Calculated properties

## a shorted capacitor of polar (Pca21) Hf0.5Zr0.5O2 (111) between Rh(111) electrodes, 6 cation planes thick, ordered alloy, fcc Rh strained to fit the film, abrupt single-domain model, polarization counted from cubic fluorite, with 1 O added for each outermost cation at its top interface, polarized toward the top interface
RPBE on r²SCAN+rVV10 geometries results
remark: not checked against measurements
top-interface n-type SBH change from its stoichiometric value: 0.72 eV

## a shorted capacitor of polar (Pca21) Hf0.5Zr0.5O2 (001) between N-ended TiN(111) electrodes, 8 cation planes thick, ordered alloy, rock-salt TiN strained to fit the film, abrupt single-domain model, polarization counted from cubic fluorite, with 1/2 O removed for each outermost cation at its top interface, polarized away from the top interface
TASK on r²SCAN+rVV10 geometries results
remark: not checked against measurements; an electrode reconstructed in the reference capacitor
top-interface n-type SBH change from its stoichiometric value: -0.33 eV